DFT results

[DFT-r2SCAN] wurtzite beryllia, migration of the H interstitial, path: the lowest for long-range travel within one plane, charge -1 (remark: not checked against measurements): migration barrier E_m = 1.38 eV, migration volume (positive if pressure raises the barrier) = 3.7 Å³, strain derivative of the migration barrier for biaxial strain in the (001) plane (tensile positive) = -2 meV/%, lower limit over orientations of the slope of hopping barrier versus tensile strain, uniaxial loading along [100] = -1 meV/%, largest (most positive) strain coefficient of the migration energy among orientations, under uniaxial tension along [100] = 0 meV/%
[PBEsol on r²SCAN geometries] scandium trialuminide (Al₃Sc) in Pm-3m, cubic, Ta diffusion by exchange with a vacancy, on the Al sublattice, in a pair with one Al vacancy (remark: not checked against measurements; sensitive to the numerical settings; activation energies built on it missed their lab check): migration energy for three-dimensional diffusion = 1.43 eV, highest saddle-point energy for solute jumps, relative to the most stable solute–vacancy pair = 1.43 eV
[HSE06 on r²SCAN geometries] zirconium boride (ZrB₂) in P6/mmm, hexagonal, W diffusion by exchange with a vacancy, on the Zr sublattice, in a pair with one Zr vacancy (remark: not checked against measurements; a hybrid on so coarse a k-mesh is unreliable in a metal; activation energies built on it missed their lab check): migration barrier within the (001) plane = 6.90 eV, highest saddle-point energy for solute jumps, relative to the most stable solute–vacancy pair = 6.90 eV
[optB86b-vdW on r²SCAN geometries] Zr in P63/mmc, W migration by the vacancy mechanism, on Zr's site, paired with a vacancy of Zr (remark: not checked against measurements): migration barrier within the (001) plane = 0.77 eV, upper limit on the migration energy for diffusion in all three dimensions = 0.97 eV, highest saddle-point energy for solute jumps, relative to the most stable solute–vacancy pair = 0.77 eV, binding energy of the solute–vacancy pair (positive values mean binding) = 0.17 eV